DFT (r2SCAN) run on Y2Ni4Ga3Si (P-4m2, #115) finished: states at the Fermi level per eV per atom of its element (Y 4d) = 0.65, states at the Fermi level per eV per atom of its element (Ni 3d) = 0.44, states at the Fermi level per eV per atom of its element (Ga 4s) = 0.046, states at the Fermi level per eV per atom of its element (Ga 4p) = 0.41, states at the Fermi level per eV per atom of its element (Si 3p) = 0.27
DFT (r2SCAN) run on CdMo6Se8 (R-3, #148) finished: reflectance (450 nm) = 39 %, reflectance (550 nm) = 45 %, reflectance (633 nm) = 43 %, reflectance (650 nm) = 42 %
DFT (r2SCAN) run on ScMg2Pt (F-43m, #216) finished: colour CIELAB (L*) = 72, colour CIELAB (a*) = -7, colour CIELAB (b*) = 1, colour CIELAB (C*) = 7
r2SCAN+rVV10 run on Cs2CaCu2Cl6 (C2/m, #12) finished: mean Bader basin volume (Cs) = 38.2 Å³, mean Bader basin volume (Ca) = 12.8 Å³, mean Bader basin volume (Cu) = 14.7 Å³, mean Bader basin volume (Cl) = 31.7 Å³